Computed values

We ran r²SCAN on Si$_2$Sn (P4/nmm) and found that its DOS near E$_F$ (about ±0.2 eV) is 0.276 states/eV per atom.

We ran GGA-PBEsol on CaLaNiCu (Amm2) (-1.5% uniaxial strain along [001]) and found that its DOS near E$_F$ (about ±0.2 eV) is 0.738 states/eV per atom, its average electron speed at the Fermi level is 3.539 10⁵ m/s, its strain energy per atom is 0.651 meV/atom and its uniaxial normal stress (compression negative) is -0.640 GPa.